{"compound": "monoclinic ordered Ti0.5Zr0.5O2", "space_group": "C2/m", "system": "-1.5% [001] uniaxial strain", "method": "r2SCAN", "remark": "doubtful", "CBM effective mass [mₑ]": 3.70}
{"compound": "triclinic C22H12N2O2S", "space_group": "P-1", "system": "under an applied pressure of 2 GPa", "method": "optB88-vdW", "remark": "doubtful", "CBM effective mass [mₑ]": 4.07}
{"compound": "triclinic C6H8O4", "space_group": "P1", "method": "TASK", "remark": "doubtful", "CBM effective mass [mₑ]": 3.12}
{"compound": "trigonal CsGeO6Br", "space_group": "P312", "method": "r2SCAN", "remark": "doubtful: two programs disagree under PBEsol", "CBM effective mass [mₑ]": 0.75}
{"compound": "trigonal Al2TeO6", "space_group": "P-31m", "system": "(11-20)-plane biaxial strain: -3%", "method": "HLE16", "CBM effective mass [mₑ]": 0.40}
{"compound": "monoclinic CBr3F3Ge", "space_group": "C2/m", "method": "r²SCAN+D3(BJ)-ATM", "CBM effective mass [mₑ]": 1.76}
{"compound": "monoclinic SbAs5S3Se6", "space_group": "Cm", "method": "r²SCAN+D3(BJ)", "CBM effective mass [mₑ]": 0.18}
{"compound": "monoclinic Ca4SbBr5", "space_group": "C2/m", "system": "+1.5% [010] uniaxial strain", "method": "PBEsol+D3(BJ)", "CBM effective mass [mₑ]": 0.52}
{"compound": "trigonal K2PtC6N6", "space_group": "P-31m", "method": "PBEsol", "CBM effective mass [mₑ]": 4.07}
{"compound": "rhombohedral Be2Zn3S5", "space_group": "R3m", "system": "keeping the Be2Zn3Se5 lattice", "method": "r2SCAN", "CBM effective mass [mₑ]": 0.24}
{"compound": "monoclinic C8H4N2S2", "space_group": "P21/c", "system": "under an applied pressure of 3 GPa", "method": "r²SCAN+D4", "remark": "doubtful", "CBM effective mass [mₑ]": 3.73}
{"compound": "rhombohedral K2ScTlF6", "space_group": "R3", "method": "PBEsol", "CBM effective mass [mₑ]": 1.06}
{"compound": "AgAlTe2", "space_group": "I-42d", "system": "+3% biaxial strain in the (100) plane, other dimensions held", "method": "PBEsol", "CBM effective mass [mₑ]": 0.09}
{"compound": "Sr3Al3Si2SbO14", "space_group": "P321", "method": "PBEsol", "CBM effective mass [mₑ]": 0.48}
{"compound": "CsGeO6I", "space_group": "P312", "method": "PBEsol", "CBM effective mass [mₑ]": 0.60}
{"compound": "tetragonal GeS2", "space_group": "I-42d", "system": "+2% biaxial strain parallel to (100), zero out-of-plane strain", "method": "PBEsol+D3(BJ)", "CBM effective mass [mₑ]": 0.65}